Q: What does HSE06 give for Rb7Na3Er4GeF24 (No. 146) (remark: 4f levels left out)?
A: The calculated band gap is 6.56 eV.

Task: estimate the HSEsol result for mercury beryllium telluride (HgBe2Te3) (No. 9).
Answer: calculated band gap 2.10 eV

Task: estimate the DD-r2SCANH with spin-orbit coupling result for HgCd(CO3)2 (No. 148).
Answer: calculated band gap 4.75 eV

Q: What does DD-r2SCANH with spin-orbit coupling give for Be4AlAsSe4 (No. 82)?
A: The calculated band gap is 3.14 eV.

Q: What does r2SCAN give for Cd2SeS (I-42d)?
A: The calculated band gap is 1.26 eV.

Task: estimate the an optimally tuned hybrid with spin-orbit coupling result for GaAlGeSiAs2 (No. 31).
Answer: calculated band gap 1.59 eV

Task: estimate the r2SCAN+rVV10 result for Al4As2S3 (No. 36).
Answer: calculated band gap 2.71 eV

Q: What does G0W0 with spin-orbit coupling give for κ-Ga2O3 (No. 33)?
A: The calculated band gap is 4.96 eV.
Experiment gives it a band gap of 4.9 eV (κ).

Q: What does HSE06 give for Zn13Sb10 (C2)?
A: The calculated band gap is 0.64 eV.

Task: estimate the HSE06 result for BaW6Br3Cl11 (P21).
Answer: calculated band gap 4.31 eV

Task: estimate the HSE06 result for barium lanthanum ruthenium oxide (Ba3LaRuO6) (No. 167).
Answer: calculated band gap 2.11 eV

Task: estimate the r2SCAN result for iron tantalum silicide (Fe2TaSi) (No. 225).
Answer: calculated band gap 0.00 eV